DFT results

Within r²SCAN, YbRu2Si2 in I4/mmm, no. 139 is found to have a site magnetic moment (max.) of 0.36 μB, a spontaneous magnetization of 0.00 T, an unsigned degree of spin polarisation at EF of 0.0 % and a lowest energy among non-FM spin configurations, referenced to FM of -8 meV per magnetic atom.
SrCa(TeO3)2 in P2_1/m, no. 11 was studied in r²SCAN, where its electron density-of-states effective mass equals 1.43 m_e, its effective electron mass mn* in the direction of lowest mass equals 0.83 m_e, its maximum directional electron effective mass equals 3.16 m_e, its energy of the next band above the CBM at the same k-point, relative to the CBM equals 0.65 eV, its hole density-of-states effective mass equals 1.96 m_e and its mh* along the lightest direction equals 0.98 m_e.
Within r²SCAN, RuPS in P2_1/c, no. 14 is found to have a ΔEf of -0.69 eV atom⁻¹.
BeCrO4 in I-4, no. 82 (temperature: 300) was studied in Boltzmann equation in PET-OMat, on a structure that the potential relaxed and DFT didn't, where its ratio of coherences' conductivity κC to total lattice thermal conductivity at room temperature (Boltzmann equation, machine-learned force field) equals 8 %, its proportion of heat-carrying phonon scattering due to 4-phonon interactions at room temperature (Peierls-Boltzmann equation, machine-learning force field) equals 38 % and its phonon MFP at 50% of cumulative κL at room temperature from the Boltzmann transport equation with an MLIP equals 6.1 nm.
RbNaS in P4/nmm was studied in r2SCAN+rVV10, where its net magnetic moment μ equals 0.00 μ_B/atom.
TlBC4N4 in I-4m2, no. 119 was studied in r²SCAN (remark: without LO-TO splitting), where its highest Γ-point phonon frequency equals 2299 cm^-1.
Within r²SCAN, Na4B2O5 in C2/c, no. 15 is found to have a static εr of 6.1.
Within r²SCAN, IrAsTe in Pmn21 is found to have a mass per unit volume of 10.58 g cm⁻³, an E_hull (compound itself excluded from the hull) of 23 meV/atom and a cohesion energy of 4.57 eV atom⁻¹. When IrAsTe (pyrite-type derivative) is measured, the density is 11.19 g/cm³ (298 K, X-ray density).
Within r2SCAN+rVV10, LiCe2N3 in Immm, no. 71 is found to have a volume per atom of 13.3 Å3/atom.
Within r2SCAN+rVV10, TaTe4 in P4/mcc, no. 124 is found to have a maximum plasma frequency of 3.09 eV and an ωp,max/ωp,mid of 1.5.
LiMg2Ga in Fm-3m, no. 225 was studied in GGA-PBEsol, where its ρ(300 K) equals 25.0 μΩ cm.
CaSnI4 in Pmma, no. 51 was studied in optB86b-vdW, where its ΔEf equals -1.06 eV atom⁻¹.